orthopyroxene GeMgO3 / r2SCAN+D3(BJ)-ATM / mean electron effective mass 0.39 electron masses
double perovskite La2LiNbO6 / SevenNet-0 (machine-learned potential) / shear modulus (Hill average) 45.11 GPa / Young's modulus (Hill average) 116.8 GPa / Poisson's ratio (Hill average) 0.295 / longitudinal speed of sound in a polycrystal 5.123 km/s / transverse speed of sound in a polycrystal 2.764 km/s / elastic Debye temperature 387.5 K